formula & system & theory & remark & result \\
\hline
amorphous HfO2 surface with an OH density of 6.7 nm⁻² & reaction toluidine → toluidine* (which only swaps a proton with the surface; toluidine = p-toluidine), 1.19 nm² cell, gas at 10 Pa & transition-state theory on r2SCAN+rVV10 & this method missed its lab check on sticking probabilities; one patch of a glass that a learned potential made; other bonds change too; the step only swaps a proton, and leaves the molecule whole & lg(k_rev/s⁻¹), T = 250 °C 2.1 \\
amorphous Al2O3 surface with an OH density of 7.2 nm⁻² & reaction O-H* + GeH4 → O-GeH3* + H2, 1.11 nm² cell, gas at 10 Pa & transition-state theory on ωB97M-V//r2SCAN+rVV10 & r2SCAN+rVV10 missed its lab check on sticking probabilities; a higher saddle may lie on the way; a lower path may exist; one patch of a glass that a learned potential made; other bonds change too; the slab has a lower form & lg(k_rev/s⁻¹), T = 250 °C -6.9; log10 of the reaction probability at 250 °C -17.8 \\